MnPd11 (Immm, orthorhombic), Ag_Pd (site 2 of 5), 1 in every 33 substituted by r2SCAN (remark: not the ground state) => electronic DOS in a window of about ±0.4 eV centered on the Fermi energy 1.108 states/eV per atom, spin polarisation of the electronic states near the Fermi level -21.29 %, net spin magnetization integrated over the cell 23.34 μB, highest spin magnetic moment among all atomic sites 4.278 μB
CaCu2AlS4 (I-42m, tetragonal), neutral V_Al, 32-atom supercell, elemental reference states by vdW-DF3-opt2 (remark: doubtful: it includes the strain energy of another functional's geometry) => ΔEf 4.78 eV
MnS2 (P-3m1, trigonal), nanosheet, 2-layer by SCAN+rVV10 => E_vac − E_VBM 6.02 eV
Ca2Zn3GaGe4 (C222, orthorhombic), Cd_Zn (4-fold site), 1 in every 9 substituted by HSE06 => substitutional energy 0.30 eV
Mg3In (P63/mmc, hexagonal) by PBEsol+SOC => electronic DOS in a window of about ±0.4 eV centered on the Fermi energy 0.424 states/eV per atom
CaLaAgSe3 (0 1 0) surface (P21/m, monoclinic), 8.3-Å-thick slab by N12-SX => CBM depth below vacuum 3.16 eV
Na6LaLuAs4 (C2/m) by PBEsol+D3(BJ) (remark: doubtful: it includes the strain energy of another functional's geometry) => ΔEf -0.73 eV atom⁻¹
BaCuSi (1 0 0) surface (P4/nmm, tetragonal), 6.2-Å-thick slab by rev-vdW-DF2 (remark: doubtful: it includes the strain energy of another functional's geometry) => E_surf 0.72 J m⁻²
hexagonal Ga2S3, Al_Ga (site 2 of 2), 1 in every 12 substituted by HSE06 => unit-cell edge length a 6.520 Å, lattice parameter c 18.15 Å, mean distance between the dopant and its 4 nearest neighbours 2.268 Å, relative variation of the volume per atom -0.103 %
Sn4GeSi3 (Amm2, orthorhombic), neutral V_Sn (next to 2 Si and 2 Sn), 32-atom supercell by HSE06 => theoretical gap between the highest occupied and lowest unoccupied levels 0.000 eV
Nb8Se3S (I4mm) by r²SCAN+D3(BJ) => electronic DOS in a window of about ±0.4 eV centered on the Fermi energy 0.559 states/eV per atom, alloy formation enthalpy from the P4/nmm parent compounds Nb2Se and Nb2S 3.786 meV atom⁻¹
NbIr (0 0 1) surface (Pmma, orthorhombic), 9.6-Å-thick slab by PET-OMAD-S (machine-learned potential) => E_surf 2.44 J m⁻²
4H-NbSe2, As_Se (site 4 of 4), 1 in every 24 substituted by r²SCAN+D3(BJ) => substitutional energy 1.69 eV
InGaAlTe3 (Cm, monoclinic) by r²SCAN+D3(BJ) => ΔEf -0.43 eV atom⁻¹
monoclinic GaTe (C2/m, monoclinic) by LDA => reciprocal of the direction-averaged inverse hole effective mass 0.298 m_0; vs expt.: hole mass 1.34 m_e (monoclinic)
In2B2As3Sb (Cm, monoclinic) by r2SCAN => electronic DOS in a window of about ±0.4 eV centered on the Fermi energy 0.143 states/eV per atom
Ga3PAs2 (1 0 0) surface (C2, monoclinic), 17.8-Å-thick slab by vdW-DF-cx => CBM depth below vacuum 3.95 eV
Au8Ag (1 1 0) surface (I4/mmm, tetragonal), 6.1-Å-thick slab by r2SCAN => WF 5.04 eV
LaLu3Ni4Sn2 (Amm2, orthorhombic) by MS0 (remark: doubtful: it includes the strain energy of another functional's geometry) => alloy formation enthalpy from the P4/mbm parent compounds La2Ni2Sn and Lu2Ni2Sn 19.13 meV atom⁻¹
Y3NiTe (P21/m, monoclinic) by PBEsol => ΔEf -0.75 eV atom⁻¹
Mn2TiCrTe6 (R3), neutral Te vacancy (site 2 of 2), 30-atom cell by LDA => electronic DOS in a window of about ±0.4 eV centered on the Fermi energy 0.574 states/eV per atom, spin polarisation of the electronic states near the Fermi level 21.78 %, net spin magnetization integrated over the cell 9.066 μB, highest spin magnetic moment among all atomic sites 4.319 μB
Ti4In2C (0 0 1) surface (I41/amd, tetragonal), 6.4-Å-thick slab by BLYP => electronic DOS in a window of about ±0.2 eV centered on the Fermi energy 1.056 states/eV per atom
Ca3Au8Si3 (P-1, triclinic), neutral V_Au (site 2 of 4), 28-atom supercell, elemental reference states by PET-OMat-S (machine-learned potential) => ΔEf 0.98 eV
MgV2O5 (Cmcm), Cd substituting for V, 8.33% Cd by HSE06 => theoretical gap between the highest occupied and lowest unoccupied levels 1.128 eV, net spin magnetization integrated over the cell 9 μB, highest spin magnetic moment among all atomic sites 1.024 μB
BaGaTaO5 (C2/c), Cd substituting for Ga, 1 in 4 by PBEsol => net spin magnetization integrated over the cell 1 μB, highest spin magnetic moment among all atomic sites 0.142 μB
CaCo6Sb4 (P-6m2), neutral Co vacancy (10-fold site), 33-atom cell, from the pure elements by r²SCAN+rVV10 (remark: doubtful: it includes the strain energy of another functional's geometry) => ΔEf -0.09 eV
CaYSe2 (R-3m, rhombohedral), P_Se, 1 in every 14 substituted by LDA (remark: doubtful: it includes the strain energy of another functional's geometry) => substitutional energy 0.42 eV
Cu2In (Fd-3m, cubic) by r2SCAN (remark: doubtful) => electronic DOS in a window of about ±0.4 eV centered on the Fermi energy 0.267 states/eV per atom
Na2NiPbO4 (P2/m, monoclinic) by r2SCAN => highest spin magnetic moment among all atomic sites 1.674 μB
Mg5Rh4In (P4/mmm) by PET-OMat-S (machine-learned potential) => elastic modulus C44 51.16 GPa, VRH Poisson's ratio 0.280, polycrystalline longitudinal sound velocity 4.681 km/s, S-wave velocity of the polycrystalline material 2.590 km/s, θD^el 336.3 K
Ba2CuBiO6 (I4/mmm, tetragonal), neutral V_Bi, 40-atom supercell by PBEsol+SOC (remark: doubtful: the moment doesn't fit the electron count, so bands are partly filled on this k-mesh) => net spin magnetization integrated over the cell 2.412 μB, highest spin magnetic moment among all atomic sites 0.311 μB, highest atom-resolved orbital moment mL in absolute value 0.007 μB
PdSi2P3 (Imm2, orthorhombic), S_P (next to 2 Pd and 2 Si), 1 in every 15 substituted by WC (remark: doubtful: it includes the strain energy of another functional's geometry) => substitutional energy -0.04 eV